Computed values

r2SCAN+D3(BJ) run on C4H5N3O2 (space group No. 1), uniaxial strain ∥ [100]: -1.5% finished: m_e* = 3.15 m0
TPSS run on GaAl2P2As (space group P3m1) finished: theoretical band gap = 1.35 eV
rev-vdW-DF2 run on WTi2S2Se4 (space group No. 156), -3% (0001) biaxial strain finished: elastic strain energy = 23.04 meV per atom, mean biaxial stress (tension positive) = -6.007 GPa
PET-OMat-S (machine-learned potential) run on In2B2Al3As7 (space group No. 160) finished: volume = 22.4 Å^3/atom
MACE-MPA-0 (machine-learned potential) run on TiSn3O8 (space group Immm), -2% biaxial strain in the (001) plane finished: volume = 11.7 Å^3/atom
DFT (PBEsol) run on intermetallic Mn4CoIr3 (space group No. 139) finished: C11 = 413.0 GPa, C12 = 90.32 GPa, C13 = 208.9 GPa, C33 = 304.7 GPa, C44 = 155.3 GPa, Poisson's ratio (Voigt–Reuss–Hill average) = 0.322
PET-OMat-S (machine-learned potential) run on manganese titanium fluoride MnTiF6 (space group No. 2), -3% (010) biaxial strain finished: volume = 14.6 Å^3/atom
HSE06 hybrid DFT run on ordered Mg0.5Cd0.5Se (space group No. 123) finished: C33 = 120.6 GPa, C44 = 36.66 GPa, Poisson's ratio (Voigt–Reuss–Hill average) = 0.265, longitudinal wave speed c_L in a polycrystal = 4.605 km s⁻¹, transverse wave speed c_T in a polycrystalline solid = 2.603 km s⁻¹, θ_D from elastic constants = 308.2 K
r2SCAN meta-GGA run on Sr2Ti2As2OF2 (space group No. 139) finished: volume = 17.7 Å^3/atom
B3PW91 run on Ba2SbAsO6 (space group No. 8) finished: strong optical absorption onset E_onset at 10 μm⁻¹ = 2.378 eV, reflectance (589 nm) = 18.99 %, refractive index n (λ = 589 nm) = 2.542, 589 nm extinction coefficient = 0.072, refractive index n (λ = 193 nm) = 2.020, 193 nm extinction coefficient = 0.562
LDA+U run on nickel tantalum oxide NiTa2O6 (space group No. 65) (remark: not the ground state; doubtful: it includes the strain energy of another functional's geometry) finished: ΔE vs. P42/mnm order = 51.25 meV per atom
HSE06 hybrid DFT run on barium silver mercury antimonide Ba2AgHg4Sb3 (space group No. 115) finished: theoretical band gap = 0.00 eV
SevenNet-l3i5 (machine-learned potential) run on PuNTe (space group P4/nmm), +1% biaxial strain in the (001) plane finished: elastic strain energy = 3.504 meV per atom, mean biaxial stress (tension positive) = 3.290 GPa
r2SCAN meta-GGA run on ordered SnS0.5Se0.125Te0.375 (space group No. 12), uniaxial strain ∥ [001]: -1% finished: elastic strain energy = 0.474 meV per atom, uniaxial tensile stress (negative in compression) = -0.516 GPa
HSE06 hybrid DFT run on Ta5C4N (space group No. 166) finished: volume = 10.9 Å^3/atom
HSE06 hybrid DFT run on CuAgSb2Se4 (space group Pmn21), on the lattice of CuAgSb2S4 finished: theoretical minimum direct energy gap = 1.352 eV